First-principles data

When Mn2Rh3Bi (P-3m1) is calculated with TM, the density of states within about 0.2 eV of the Fermi energy is 0.470 states/eV per atom, the electron spin polarization in an energy window around EF is 18.70 % and the maximum site-projected spin moment is 3.849 μ_B.
When TiNiGe (P-6m2) is calculated with PET-OMat-S (machine-learned potential), the Voigt–Reuss–Hill shear modulus is 78.81 GPa, the E_Hill is 199.8 GPa, the second-order elastic constant C11 is 294.8 GPa, the second-order elastic constant C12 is 121.1 GPa, the second-order elastic constant C13 is 77.98 GPa and the second-order elastic constant C33 is 190.0 GPa.
We ran r²SCAN on SrCaZn2Cl8 (I-4) and found that its onset of the high-absorption region (α ≥ 10/μm) is 5.698 eV, its reflectivity at 589 nm is 8.724 %, its index of refraction n for 589 nm light is 1.838, its absorption index k at 589 nm is 0.000, its index of refraction n for 193 nm light is 2.345 and its absorption index k at 193 nm is 0.472.
We ran r²SCAN on Ag5Al4 (I4/mmm) and found that its E_f is 0.0 eV per atom.
When LaPtGaSi (Cmcm) is calculated with GGA-PBEsol, the incompressibility is 111 GPa.
When PdCuO2 (R-3m) is calculated with AM05, the density of states within about 0.2 eV of the Fermi energy is 0.775 states/eV per atom and the Fermi velocity averaged over the Fermi surface is 3.079 10⁵ m/s.
We ran PBEsol+U on NiSeO4 (Cmcm) (remark: not the ground state) and found that its maximum site-projected spin moment is 1.783 μ_B.
When Mg2Cd3ZnS6 (P2/m) (uniaxially strained by -1% along [001]) is calculated with r²SCAN, the calculated electronic band gap is 0.8 eV.
When Cd6Au (R-3) (on the lattice of Cd6Cu) is calculated with LDA, the density of states within about 0.2 eV of the Fermi energy is 0.279 states/eV per atom.
When Li4Ga2Al2Se3S5 (P1) is calculated with PET-MAD-S 1.6+D3(BJ) (machine-learned potential), the mean atomic volume is 21 Å^3/atom.
We ran GGA-PBEsol on ZrCuF6 (Fm-3m) (in the ZrAuF6 lattice) (remark: doubtful: the average over energy may be far from the value at the Fermi level itself, and can even change the other way) and found that its density of states within about 0.2 eV of the Fermi energy is 0.546 states/eV per atom.
We ran r²SCAN on Sr3AsClBr2 (P4/mmm) (+1% equibiaxial strain in (001), other strain components zero) and found that its CBM effective mass is 0.41 m_0.
When Sn2C3 (Imma) is calculated with rVV10, the mean atomic volume is 19 Å^3/atom.
We ran LDA on VSn2S5Se (P3m1) and found that its density of states within about 0.2 eV of the Fermi energy is 0.249 states/eV per atom, its electron spin polarization in an energy window around EF is 88.37 % and its maximum site-projected spin moment is 1.084 μ_B.
When Au3Ni5 (I-4m2) (treated as non-magnetic) is calculated with r²SCAN, the mean atomic volume is 13 Å^3/atom.
We ran HSE06 on Cr2Te2ClI (Pmm2) (in the Cr2Se2ClI lattice) and found that its magnetic moment per atom is 1.0 μB per atom.
We ran MACE-MPA-0 (machine-learned potential) on Al6BAs7 (R3m) (remark: without LO-TO splitting) and found that its maximum zone-center phonon frequency (no LO-TO splitting) is 462 cm-1.
When NiAg3 (P4/nmm) is calculated with MS2 (remark: doubtful: it includes the strain energy of another functional's geometry), the E_f is 0.1 eV per atom.
We ran GGA-PBEsol on FeCo3Pd (P-1) (+1.5% uniaxial strain along [010]) and found that its density of states within about 0.4 eV of the Fermi energy is 1.055 states/eV per atom, its electron spin polarization in an energy window around EF is -57.55 %, its maximum site-projected spin moment is 2.698 μ_B, its strain-induced change in total energy is 1.818 meV/atom and its uniaxial stress (+ tensile, − compressive) is 3.333 GPa.
We ran r2SCANh on C5H10N2Te2 (C2/c) and found that its calculated electronic band gap is 2.3 eV.
We ran MS-PBEl on GeSi8C (R3m) (remark: doubtful: it includes the strain energy of another functional's geometry) and found that its E_f is 0.2 eV per atom.
When K4Co7O16 (P21) is calculated with r²SCAN, the mean atomic volume is 12 Å^3/atom.
We ran r²SCAN on Ga2Al5P4As3 (R3m) (+1.5% (10-10) biaxial strain) and found that its CBM effective mass is 0.36 m_0.
We ran LAK on Nb3B4 (Immm) (+4.5% [010]/[100] shear strain) and found that its density of states within about 0.2 eV of the Fermi energy is 0.274 states/eV per atom.